Calculated properties

Ti$_4$CN$_3$ (space group No. 166); r²SCAN; mass per unit volume 5.29 g/cm3; formation energy with respect to competing phases 11 meV/atom; cohesive energy 6.81 eV atom⁻¹; total density of states (TDOS) at E$_F$ 0.35 per eV per atom
Ni$_3$Sn$_4$(001)/BAs(110) interface; r2SCAN+rVV10; shortest film–substrate distance 2.08 Å; interface dipole potential -0.641 eV
cubic CuI(110)/Si(110) interface, fit 2; r2SCAN+rVV10; work of separation per unit area 1.05 J/m^2; shortest film–substrate distance 2.31 Å; interface dipole potential -0.315 eV
film of Rh(110) on SiC(110) [F$\bar{4}$3m]; r2SCAN+rVV10 with HSE06 band edges (remark: this method failed a lab check: a barrier's change between two metals on one substrate); Schottky barrier height for electrons 0.937 eV; Schottky barrier height for holes 1.29 eV
vertical PtS$_2$/SnSe$_2$ heterostructure of monolayers; HSE06 with r2SCAN's spin-orbit shift; computed E$_g$(SnSe$_2$) 1.45 eV; computed E$_g$(PtS$_2$) 2.62 eV
bilayer h-BN; r2SCAN+rVV10; layer-breathing force constant per unit area (K$_z$) 101 GPa/nm; shear stiffness 16.0 GPa/nm; spacing between the closest atomic planes of the two layers 3.30 Å
Ag(100)/LaN(100) interface; r2SCAN+rVV10; shortest film–substrate distance 2.40 Å; interface dipole potential 1.89 eV
KCl(100)/RbCaF$_3$(100) heterojunction; r2SCAN+rVV10 with HSE06 band edges; E$_v$(KCl) - E$_v$(RbCaF$_3$) 2.09 eV; E$_c$(KCl) - E$_c$(RbCaF$_3$) -0.0340 eV
ThTe(110)/rhombohedral CuAlO$_2$(01$\bar{1}$2) interface; r2SCAN+rVV10; shortest film–substrate distance 2.31 Å; interface dipole potential -0.642 eV
Rb$_2$O(111)/trigonal SiO$_2$(01$\bar{1}$1) interface, fit 2; r2SCAN+rVV10; shortest film–substrate distance 1.57 Å
Fm-3m Co2FeGa(100) on C2/m CuAl(001); r2SCAN+rVV10; work of separation per unit area 4.79 J/m^2; shortest film–substrate distance 2.34 Å; CPD 0.231 eV
P2/c InNbO4(110) on Fm-3m GeTe(110); r2SCAN+rVV10; work of separation per unit area 0.599 J/m^2; shortest film–substrate distance 1.87 Å; interface dipole potential -0.236 eV
Fm-3m ZrN(100) on Pca21 ZrO2(100); r2SCAN+rVV10 with HSE06 band edges (remark: this method failed a lab check: a barrier's change between two metals on one substrate); Schottky barrier height for electrons 0.959 eV; Schottky barrier height for holes 4.54 eV
Fm-3m CaS(100) on P63/mmc InSe(0001); r2SCAN+rVV10 with HSE06 band edges; E$_v$(CaS) - E$_v$(InSe) 0.0652 eV; E$_c$(CaS) - E$_c$(InSe) 2.34 eV
PtP$_2$(100)/MoSe$_2$(0001) heterojunction; r2SCAN+rVV10 with HSE06 band edges; E$_v$(PtP$_2$) - E$_v$(MoSe$_2$) -0.538 eV; E$_c$(PtP$_2$) - E$_c$(MoSe$_2$) -0.182 eV
film of Ti$_3$O(0001) on MgS(100); r2SCAN+rVV10 with HSE06 band edges (remark: this method failed a lab check: a barrier's change between two metals on one substrate); Schottky barrier height for electrons 0.105 eV; Schottky barrier height for holes 3.73 eV
TiAl(101) [P4/mmm]/Tl2PtCl6(110) [Fm-3m] interface; r2SCAN+rVV10 (remark: this method failed a lab check: work of separation); work of separation per unit area 1.61 J/m^2
Im-3m Ta(110) on I41/a BaMoO4(001), fit 2; r2SCAN+rVV10 with HSE06 band edges (remark: this method failed a lab check: a barrier's change between two metals on one substrate); Schottky barrier height for electrons 0.518 eV; Schottky barrier height for holes 5.01 eV
MgSb$_2$O$_6$(001)/Ba$_2$OTe(001) interface; r2SCAN+rVV10; work of separation per unit area 0.920 J/m^2; shortest film–substrate distance 2.48 Å; interface dipole potential 1.93 eV
KLuS$_2$(10$\bar{1}$4)/trigonal SiO$_2$(10$\bar{1}$0) interface; r2SCAN+rVV10; shortest film–substrate distance 2.00 Å
CaSb$_2$O$_6$(11$\bar{2}$0)/Si(111) heterojunction, fit 2; r2SCAN+rVV10 with HSE06 band edges; E$_v$(CaSb$_2$O$_6$) - E$_v$(Si) -3.20 eV; E$_c$(CaSb$_2$O$_6$) - E$_c$(Si) 0.491 eV
I4/mcm W5Si3(110) on Pmn21 Ag3AsS4(010); r2SCAN+rVV10; shortest film–substrate distance 2.39 Å; interface dipole potential -0.316 eV
Al$_5$C$_3$N(0001)/Cu$_2$O(111) heterojunction; r2SCAN+rVV10 with HSE06 band edges; E$_v$(Al$_5$C$_3$N) - E$_v$(Cu$_2$O) -0.262 eV; E$_c$(Al$_5$C$_3$N) - E$_c$(Cu$_2$O) 0.0864 eV
Fm-3m NiSi2(110) on Pmmn Ag3Sn(100); r2SCAN+rVV10; work of separation per unit area 1.42 J/m^2; shortest film–substrate distance 2.57 Å; CPD -0.0117 eV
P63/mmc Na3As(0001) on P-3m1 CaZn2As2(0001), fit 2; r2SCAN+rVV10; work of separation per unit area 0.752 J/m^2; shortest film–substrate distance 2.45 Å; interface dipole potential -2.29 eV
Pb(111)/AlF$_3$(01$\bar{1}$2) (rhombohedral trifluoride structure) interface; r2SCAN+rVV10 (remark: this method failed a lab check: a work of adhesion's change between two substrates); interface separation energy 0.230 J/m^2; effective work of adhesion min(W$_{sep}$, 2γ_metal) 0.234 J/m^2; wetting angle θ 120 °
R-3m HgIn(01-12) on Fm-3m TbN(100); r2SCAN+rVV10 with HSE06 band edges (remark: this method failed a lab check: a barrier's change between two metals on one substrate; 4f levels left out); Schottky barrier height for electrons -0.275 eV; Schottky barrier height for holes 1.00 eV
beta-thorium orthosilicate; r²SCAN; ΔH$_f$ -3.6 eV atom⁻¹ [experiment: formation enthalpy -3.6462 eV/atom (huttonite, 298.15 K)]
V$_2$AlC(0001)/Cu(100) interface, fit 4; r2SCAN+rVV10; work of separation per unit area 4.42 J/m^2; shortest film–substrate distance 2.47 Å; CPD 0.247 eV
Cs$_2$TeBr$_6$(111)/TeO$_2$(110) interface; r2SCAN+rVV10; work of separation per unit area 0.247 J/m^2; shortest film–substrate distance 2.83 Å; interface dipole potential 0.332 eV
CaAuGa (space group Pnma), (100) surface; r²SCAN; E$_{surf}$ 1.0 J/m^2
Mo$_5$Ge$_3$(100)/Sr$_2$Si(100) interface, fit 2; r2SCAN+rVV10; shortest film–substrate distance 2.55 Å; interface dipole potential 2.15 eV